First-principles data

GaSF (space group R3m), 2D slab, layer count 2 by PET-MAD-S 1.6+D3(BJ) (machine-learned potential) -> cleavage energy Ecl 0.74 J m⁻²
BaCu2Al (space group P63/mmc), (10-10) facet, 7.4-Å-thick slab by HSE06 -> work function Φ 2.98 eV
VPd3 (space group Pm-3m), cadmium atom occupying a vanadium lattice site, substituted fraction x = 1/8 by r2SCAN -> substitution energy E_sub -0.39 eV
Pb4SnS5 (space group I4/m), (100) facet, 9.3-Å-thick slab by LDA (remark: doubtful: the cells may differ in a second way, such as a distortion that only some of them made, so their differences needn't come from the stated change) -> EA 3.85 eV
Sr2CaWN4 (space group Pmn21), neutral strontium antisite on the calcium site, vs. pure elements, 32 atoms/cell by r2SCAN+rVV10 (remark: doubtful: it includes the strain energy of another functional's geometry) -> formation energy 0.24 eV
Zr3Pd3GeSi2 (space group Imm2) by WC (remark: doubtful: it includes the strain energy of another functional's geometry) -> E_f -0.82 eV/atom
Nb5MoSn2 (space group P-4m2) by PBEsol -> atomic volume 17.8 A^3/atom
Cd2ZnSe3 (space group Cmc21), (110) facet, 8.2-Å-thick slab by HSE06 -> surface energy γ 0.27 J m⁻²